Calculated properties

a single Cl-for-O substitution in a low-density model of amorphous InGaZnO4 at 4.75 g/cm³ (O site with Ga–O = 1.82 Å and In–O = 2.06, 2.11 Å before defect formation) was studied in r2SCAN (remark: a learned potential made the glass; not checked against measurements; one site in one model; a lower form of another sort isn't counted), where its Fermi level, counted upwards from the conduction band minimum, at which the ion takes two electrons and parts into a neutral O vacancy and a distant ion (charge +1) equals -0.19 eV.